{"formula": "SiOCH model surface of methylated a-SiO2 (2.8 Si-CH3/nm², 1.4 OH/nm²)", "case": "reaction Ru(dmbd)(CO)3 → Ru(dmbd)(CO)2* + CO (Ru(dmbd)(CO)3 = tricarbonyl(2,3-dimethylbutadiene)ruthenium) at a full inhibitor layer of bis(dimethylamino)dimethylsilane (bound by SiMe2(NMe2)2 + H* → SiC4H12N* + C2H7N; 0.7 per nm²), slab cell with a surface area of 1.45 nm²", "xc": "HSE06-D3(BJ)//r2SCAN+rVV10", "remark": "not checked against measurements; a spectator ligand has slipped on or left its metal; one patch of a glass that a learned potential made; the slab may have a lower form", "reaction energy to the fully separated products, referenced to the separated reactants [eV]": 2.15}
{"formula": "reaction PhEt* → cyclo[C(CHCH3)CHCHCHCHCH]* + H* on Mo(321)", "case": "PhEt: ethylbenzene", "xc": "rev-vdW-DF2", "remark": "not checked against measurements", "ΔE_rxn (species adsorbed separately) [eV]": -0.94}
{"formula": "the reaction N2H4* → 2 NH2* on Ru(0001) precovered with 1.3 (Cp) per nm²", "case": "1.59 nm² cell", "xc": "RPBE//rev-vdW-DF2", "remark": "not checked against measurements", "ΔE_rxn (species adsorbed separately) [eV]": -1.69}
{"formula": "CH2CHO* dissociation to CHCHO* + H* at the (111) surface of copper", "xc": "rev-vdW-DF2", "remark": "not checked against measurements", "ΔE_rxn (species adsorbed separately) [eV]": 0.39}
{"formula": "CH3CH2I* dissociation to C2H5* + I* at the (111) surface of rhodium", "xc": "RPBE//rev-vdW-DF2", "remark": "not checked against measurements", "ΔE_rxn (species adsorbed separately) [eV]": -1.01}
{"formula": "reaction ScCp2* + H* → Sc(Cp)* + CpH* on Al/Sc-terminated Al3Sc(111)", "xc": "rev-vdW-DF2", "remark": "this method puts whole depositions too far uphill", "ΔE_rxn (species adsorbed separately) [eV]": 0.78}
{"formula": "Ir(111) with 5.9×10¹⁴ cm⁻² Cl adsorbed on the terrace", "case": "etch step *IrCl2 + *Cl → IrCl3(g) (the Ir is an adatom, and takes Cl from the terrace), A = 1.02 nm² per surface cell", "xc": "r2SCAN+rVV10", "remark": "not checked against measurements; the open-shell product is less sure", "reaction energy including product desorption [eV]": 4.29, "desorption energy (E_des) of the gas-phase product [eV]": 4.51, "E_des (from the most stable adsorbed form found) [eV]": 4.61}
{"formula": "CH3N(CH2)CHCN(CH3)CH3* + O* -> CH3N(CH)CHCN(CH3)CH3* + OH* on Co (0001)", "xc": "r2SCAN+rVV10//rev-vdW-DF2", "remark": "not checked against measurements", "ΔE_rxn (species adsorbed separately) [eV]": 0.03}
{"formula": "loss of one H atom from adsorbed CHOH to the surface, forming COH* and H*, on Si-terminated CoSi2(111)", "xc": "RPBE//rev-vdW-DF2", "remark": "not checked against measurements", "ΔE_rxn (species adsorbed separately) [eV]": 0.30}
{"formula": "the reaction Al(CH3CH(CH2)CH3)3Cl* → Al(CH3CH(CH2)CH3)2Cl* + CH3CH(CH2)CH3* on Al-terminated θ-CuAl2(001)", "xc": "optB88-vdW//rev-vdW-DF2", "remark": "this method puts whole depositions too far uphill", "ΔE_rxn (species adsorbed separately) [eV]": -0.39}
{"formula": "reaction Ni(iPr-amd)2* → Ni(iPr-amd)* + iPr-amd* on Al/Ni-terminated NiAl(110)", "case": "iPr-amd: N,N'-diisopropylacetamidinate", "xc": "optB88-vdW//rev-vdW-DF2", "remark": "this method puts whole depositions too far uphill", "ΔE_rxn (species adsorbed separately) [eV]": -1.35}
{"formula": "bare TiN(100)", "case": "reaction [C4H7O]* + MoF6 → F* + [C4H7O]MoF5* at a full inhibitor layer of butanal (bound by butanal → C4H7O* + ½ H2; 5.6 per nm²), 1.78 nm² cell", "xc": "r2SCAN+rVV10", "remark": "not checked against measurements; its electronic state is in doubt; other bonds change too", "energy change of reaction from isolated reactants to adsorbed products [eV]": -2.94}